r2SCAN gives crystalline CuTa on a-HfO$_{2}$, with 2 O/nm² at the interface (remark: a learned potential made the glass) a work function of the parted electrode of 4.684 eV and a unrelaxed work of separation of 3.545 J/m².
r2SCAN predicts that crystalline VAlN$_{2}$ on a-Al$_{2}$O$_{3}$, with 2 O/nm² at the interface (remark: a learned potential made the glass) has a work function of the parted electrode of 4.873 eV and a unrelaxed work of separation of 3.317 J/m².
r2SCAN predicts that largely disordered PtY on a-ZrO$_{2}$, with 2 O/nm² at the interface (remark: a learned potential made the glass) has a work function of the parted electrode of 3.458 eV and a unrelaxed work of separation of 4.187 J/m².
r2SCAN gives Cr$_{3}$Ru on a-HfO$_{2}$ (remark: a learned potential made the glass) a work function of the parted electrode of 4.162 eV and a unrelaxed work of separation of 2.801 J/m².
r2SCAN gives crystalline ZrN on a-Al$_{2}$O$_{3}$, with 2 O/nm² at the interface (remark: a learned potential made the glass) a work function of the parted electrode of 4.605 eV and a unrelaxed work of separation of 3.510 J/m².
r2SCAN gives crystalline Au$_{3}$Ta on a-HfO$_{2}$, with 7 O/nm² at the interface (remark: a learned potential made the glass) a work function of the parted electrode of 5.752 eV and a unrelaxed work of separation of 3.890 J/m².
r2SCAN gives AlCu on a-ZrO$_{2}$ (remark: a learned potential made the glass) a work function of the parted electrode of 4.220 eV and a unrelaxed work of separation of 1.816 J/m².
r2SCAN gives Ca$_{3}$Sr on a-HfO$_{2}$ (remark: a learned potential made the glass) a work function of the parted electrode of 2.784 eV.
r2SCAN predicts that crystalline W$_{3}$ZrC$_{4}$ on a-Al$_{2}$O$_{3}$, with 7 O/nm² at the interface (remark: a learned potential made the glass) has a work function of the parted electrode of 4.903 eV.
r2SCAN gives Rh on amorphous ZrO2 (remark: a learned potential made the glass) a work function of the parted electrode of 4.783 eV and a unrelaxed work of separation of 1.791 J/m².
r2SCAN predicts that crystalline NbTiN2 on amorphous HfO2 with 2 O/nm² between them (remark: a learned potential made the glass) has a work function of the parted electrode of 4.537 eV and a unrelaxed work of separation of 3.129 J/m².
r2SCAN gives crystalline HfTiC$_{2}$ on a-Al$_{2}$O$_{3}$, with 4.5 O/nm² at the interface (remark: a learned potential made the glass) a work function of the parted electrode of 4.587 eV.